Computed values

We ran DD-PBE0 on HSE06 geometries on a Si–C defect pair (Si_{C}–Cᵢ) in 4H-silicon carbide [P6₃mc, hexagonal] (4H polytype, charge +1, spin 1/2, on the quasi-cubic site of C, about Cs symmetry, nucleus: Si with 4 C at 1.80 to 1.89 Å, 1.8 Å from the atom with the most spin) (remark: this charge is never the stable one; the isotropic part lacks core polarization) and found that its ²⁹Si isotropic hyperfine coupling constant is 21.6 MHz and its anisotropic part b of the silicon-29 hyperfine interaction (where A∥ = a + 2b) is 0.67 MHz. When a S–F defect pair (S_{Si}–Fᵢ) in silicon-I (charge 0, spin 1/2, about Cs symmetry, nucleus: Si with 4 Si at 2.36 to 2.37 Å, 5.88 Å from the atom with the most spin, mean of 3 alike) is calculated with DFT-HSE06 (remark: probably depends on the cell's size; sensitive to the k-mesh; the isotropic part lacks core polarization), the ²⁹Si isotropic hyperfine coupling constant is -20.3 MHz and the anisotropic part b of the silicon-29 hyperfine interaction (where A∥ = a + 2b) is -0.30 MHz.